Computed values

Compound & Case & Method & Remark & Result \\
\hline
isolated slab with 5 metal-atom layers built from bulk non-polar Pbcn Hf$_{0.5}$Zr$_{0.5}$O$_2$ in the (111) orientation & indices defined for lattice constants 4.9, 5.7, 5.2 Å, hafnium and zirconium occupying alternate planes, double-sided adsorption with 4 H$_2$O per side in a 48 Å² cell & one-shot HSE06 on r2SCAN+rVV10 orbitals and geometries & this method missed its lab check; some molecules are loosely bound and turn easily; sensitive to the arrangement of H; the k-mesh can miss a band edge & ionisation potential from the bulk valence band maximum at the higher-vacuum-level face 8.14 eV; E$_{vac}$ − E$_{VBM}$(bulk) on the side with the lower vacuum level 7.39 eV \\
a free-standing (001) film of 6 cation layers cut from polar orthorhombic (Pca21) HfO2 & polar axis c, with 2 HCl taken up on each face per 26 Å² cell, faces named by its polarization as cut & one-shot HSE06 on r2SCAN+rVV10 orbitals and geometries & not checked against measurements; the film left that phase as it relaxed, and what it became depends on the search; sensitive to the arrangement of H; the k-mesh can miss a band edge & ionization potential E$_{vac}$ − E$_{VBM}$ at the positively polarized surface 8.59 eV; ionization potential of the negatively polarized surface 8.61 eV; electron affinity χ of the positively poled surface 3.41 eV; P− surface electron affinity 3.42 eV; calculated band gap E$_g$ (counting any surface states) 5.2 eV \\
vacuum-separated ZrO$_2$ (010) slab containing 8 cation planes and constructed from the antipolar orthorhombic structure (space group Pbca) & indices in the a, b, c = 10.1, 5.3, 5.1 Å setting, adsorbate-free & one-shot HSE06 on r2SCAN+rVV10 orbitals and geometries & this method missed its lab check; the k-mesh can miss a band edge & mean bulk-based ionization potential (IP) of the top and bottom surfaces 9.68 eV \\
free-standing SnO$_2$ in the rutile structure (P42/mnm, (110) slab, thickness = 4 cation layers) & ε$_∥$ = +2% (biaxial), no surface passivation & r2SCAN+rVV10 & the same calculation in HSE06 missed its lab check; the k-mesh can miss a band edge & mean bulk-based ionization potential (IP) of the top and bottom surfaces 8.06 eV \\
β-Ga$_2$O$_3$(100) slab in vacuum (6 cation layers, bulk space group C2/m) & indexed with a = 12.2 Å, b = 3.0 Å, c = 5.8 Å, clean slab biaxially strained by +2% & r2SCAN+rVV10 & not checked against measurements; the k-mesh can miss a band edge & mean ionization potential (IP) of the top and bottom surfaces 7.29 eV; EA (average of both surfaces) 4.54 eV; calculated band gap E$_g$ (counting any surface states) 2.8 eV \\